{"compound": "Σ65 (11 3 0)[001] symmetric tilt grain boundary in bcc Mo", "method": "r2SCAN", "remark": "not checked against measurements", "work of separation into two free surfaces [J m-2]": 4.64}
{"compound": "amorphous SiO2 film surface with an areal OH density of 4.1/nm²", "system": "MoOF4 adsorbed on a full inhibitor layer of acetic acid (bound by AcOH + OH* → C2H3O2* + H2O; 3.4 per nm²), less one molecule per cell,, 1.45 nm² periodic slab, gas held at 10 Pa", "method": "transition-state theory on HSE06-D3(BJ)//r2SCAN+rVV10", "remark": "not checked against measurements; one patch of a glass that a learned potential made; the slab has a lower form; with estimated vibrations", "log10(equilibrium coverage) of the molecularly adsorbed species at 400 °C, as a fraction of sites and with reactions neglected": -6.4}